{"compound": "Mg2Hg2SSe3", "space_group": "P3m1", "system": "on the lattice of Cd2Hg2SSe3", "method": "r2SCAN", "nearest-neighbor distance averaged over all atoms [Å]": 2.602, "average distance from the Mg site to its 4 nearest neighbors [Å]": 2.607}
{"compound": "LaSc2F3At6", "space_group": "Cm", "system": "on the lattice of LaY2F3At6", "method": "r2SCAN+D3(BJ)", "nearest-neighbor distance averaged over all atoms [Å]": 2.741, "average distance from the Sc site to its 3 nearest neighbors [Å]": 2.373}
{"compound": "Mo5Ru", "space_group": "P4/mmm", "system": "on the lattice of Ta5Ru", "method": "r2SCAN", "nearest-neighbor distance averaged over all atoms [Å]": 2.793, "average Mo-site bond length (first coordination sphere) [Å]": 2.914}
{"compound": "In3GaS3Se3", "space_group": "R3", "system": "-3% biaxial strain in the (0001) plane, other dimensions held", "method": "r2SCAN", "nearest-neighbor distance averaged over all atoms [Å]": 2.513, "shortest Se–neighbor distance in the first coordination shell [Å]": 2.594, "largest Se–ligand distance in the first coordination shell [Å]": 2.779}
{"compound": "TaTiN2", "space_group": "Cmc21", "system": "on the lattice of TaWN2", "method": "r2SCAN", "nearest-neighbor distance averaged over all atoms [Å]": 2.194, "average distance from the Ti site to its 6 nearest neighbors [Å]": 2.208}
{"compound": "wurtzite-derived zinc silicon nitride", "system": "+5.4% shear strain between [001] and [100]", "method": "r2SCAN", "nearest-neighbor distance averaged over all atoms [Å]": 1.810, "shortest N–neighbor distance in the first coordination shell [Å]": 1.730, "largest N–ligand distance in the first coordination shell [Å]": 1.757}
{"compound": "Tl2SnPbSe3", "space_group": "Cm", "system": "on the lattice of Tl2SnPbS3", "method": "r2SCAN", "nearest-neighbor distance averaged over all atoms [Å]": 2.838, "average Se-site bond length (first coordination sphere) [Å]": 2.966}
{"compound": "Ba3SrTa2O9", "space_group": "P-3m1", "system": "+2% biaxial strain in the (0001) plane, other dimensions held", "method": "r2SCAN", "nearest-neighbor distance averaged over all atoms [Å]": 2.195, "shortest Ba–neighbor distance in the first coordination shell [Å]": 2.905, "largest Ba–ligand distance in the first coordination shell [Å]": 3.044}